With DFT-PBE, we obtain for YLuO3 (No. 156) (fixed LaLuO3 cell) a mean distance from the Y site to its 7 nearest neighbours of 2.445 Å.